Computed values

crystal; space group; functional; cell volume per atom [Å^3/atom]
orthorhombic PdIr; Fddd; DFT-PBEsol; 14.2